Calculated properties

| Formula | Space group | System | Theory | Remark | Result |
|---|---|---|---|---|---|
| Ti2AlCu | P4/mmm | - | DFT-PBEsol | without LO-TO splitting | highest optical phonon frequency at Γ 368 cm^-1 |
| Na<sub>2</sub>O<sub>6</sub>TeTi | R3, rhombohedral | (0001) in-plane biaxial strain of -2.4%, no out-of-plane cell relaxation | hybrid DFT (HSE06) | without LO-TO splitting | highest optical phonon frequency at Γ 754 cm^-1 |
| Cu<sub>6</sub>ScY | P4/mmm, tetragonal | - | optB88-vdW | - | electronic density of states near the Fermi level (within about 0.2 eV) 0.607 states/eV per atom |
| CuAlSTe | I212121 | - | PET-MAD-S 1.6 (machine-learned potential) | - | lowest zone-centre optic mode frequency (negative when imaginary) 54.58 cm^-1 |
| AsMn<sub>2</sub> | P4/nmm, tetragonal | under uniaxial strain of +1% in the [100] direction | DFT-PBEsol | - | lowest zone-centre optic mode frequency (negative when imaginary) 63.73 cm^-1 |
| Ni<sub>2</sub>RhTa | P4/mmm, tetragonal | - | MS-PBEl | - | electronic density of states near the Fermi level (within about 0.2 eV) 0.309 states/eV per atom; average electron speed at the Fermi level 2.689 10⁵ m/s |
| AlCo<sub>2</sub>Mn | Fm-3m, cubic | (001) plane strained biaxially by -0.8% | hybrid DFT (HSE06) | doubtful | strain energy per atom 0.228 meV atom⁻¹; direction-averaged in-plane stress σ<sub>ip</sub> (positive for tension) -0.655 GPa |
| BCuGaNaO<sub>4</sub> | I-4, tetragonal | using the CuAgGaBO<sub>4</sub> cell parameters | DFT-PBEsol | without LO-TO splitting | highest optical phonon frequency at Γ 845 cm^-1 |
| CuNO<sub>3</sub> | R-3c, rhombohedral | - | DFT-PBEsol | - | compression modulus 86 GPa |
| Nb<sub>5</sub>Pb | Cmmm, orthorhombic | - | DFT (r2SCAN) | - | electronic density of states near the Fermi level (within about 0.2 eV) 0.789 states/eV per atom; G<sub>H</sub> 55.38 GPa; Hill-averaged Young's modulus 149.3 GPa; Voigt-Reuss-Hill Poisson ratio ν<sub>VRH</sub> 0.348; polycrystalline longitudinal sound velocity 4.915 km s⁻¹; polycrystalline transverse sound velocity 2.371 km s⁻¹ |
| AsGaInN | Pmn2<sub>1</sub>, orthorhombic | (001) plane strained biaxially by -3% | DFT-PBEsol | - | lowest zone-centre optic mode frequency (negative when imaginary) 62.73 cm^-1 |
| Hg2Pb2AsP2Sb | C2 | on the lattice of Cd2Pb2AsP2Sb | PET-MAD-S 1.6 (machine-learned potential) | without LO-TO splitting | highest optical phonon frequency at Γ 270 cm^-1 |
| TiTaSi | P4/nmm | - | TM | - | heat of formation -0.59 eV atom⁻¹ |
| NiRh<sub>2</sub>Zn<sub>3</sub> | P4/mmm, tetragonal | - | DFT-PBEsol | - | electronic density of states near the Fermi level (within about 0.2 eV) 0.496 states/eV per atom; G<sub>H</sub> 78.68 GPa; Hill-averaged Young's modulus 207.4 GPa; elastic stiffness constant C<sub>11</sub> 244.3 GPa; elastic stiffness constant C<sub>12</sub> 163.4 GPa; elastic stiffness constant C<sub>13</sub> 159.5 GPa |
| In3Sc2Au2Zn | P-4m2 | on the lattice of Mg3Sc2Au2Zn | DFT (r2SCAN) | - | mean nearest-neighbour distance 2.864 angstrom; ⟨d<sub>NN</sub>⟩ (In site, 14-fold coordination) 3.090 angstrom |
| AsIn<sub>2</sub>Ni<sub>4</sub>SbTi<sub>4</sub> | I-4, tetragonal | - | hybrid DFT (HSE06) | - | calculated lowest direct bandgap 0.615 eV |